beta-silicon nitride, Sr dopant on a Si site (SrSi), relaxed off-site Sr, interstitial–vacancy-like configuration, defect charge -2 by DFT-r2SCAN → off-center displacement of Sr 2.23 angstrom